| Formula | Space group | System | Functional | Surface energy [J/m2] |
|---|---|---|---|---|
| PbCd<sub>2</sub>SeTe<sub>2</sub> | Cm, #8 | (010) slab, thickness t = 9.0 Å | HSE06 | 0.2 |